Calculated properties

1. In2MgAgTe4 (Fmm2, orthorhombic): r2SCAN+rVV10 number of electrons in occupied 4d states per Ag atom 9.9, normalized first moment of the occupied Ag 4d projected density of states about EF -4.65 eV, number of electrons in occupied 5s states per In atom 1.3, normalized first moment of the occupied In 5s projected density of states about EF -6.14 eV, number of electrons in occupied 5p states per In atom 1.7, number of electrons in occupied 5s states per Te atom 1.7